DFT results

| Formula | System | Functional | Remark | Result |
|---|---|---|---|---|
| non-crystalline Ga-Zn oxide of metal composition Ga:Zn = 5:1 | Ga atom (bonded to 5 O at 1.87 to 2.04 Å) (the higher in coupling of 2 such), defect-free, quenched sample 7 | HSE06 on r2SCAN geometries | such values missed their lab check; a learned potential made the glass | C_Q (e²qQ/h) of ⁷¹Ga 8.0 MHz |
| non-crystalline Ga-Zn oxide of metal composition Ga:Zn = 2:1 | Ga atom (bonded to 4 O; 3.68 Å from the defect) at an O vacancy holding one H (charge +1; as H on metal; the missing O was bonded to 2 Ga and 1 Zn; nearest metals Ga at 1.7 Å, Zn at 3.0 Å, Ga at 3.0 Å, Ga at 3.2 Å and Ga at 3.5 Å) | LAK on r2SCAN geometries | such values missed their lab check; a learned potential made the glass; includes a lasting rearrangement of the glass | C_Q (e²qQ/h) of ⁷¹Ga -15.5 MHz |
| Ga2O3 with an amorphous structure | Ga atom (bonded to 5 O at 1.90 to 2.10 Å), defect-free, quenched sample 7 | r2SCAN | such values missed their lab check; a learned potential made the glass | C_Q (e²qQ/h) of ⁷¹Ga 18.9 MHz; quadrupole asymmetry parameter η 0.70 |